DFT results

Cu5Mg(100) surface (C2/m) (3.9-Å-thick slab) was studied in r2SCAN, where its calculated band gap E_g equals 0.00 eV.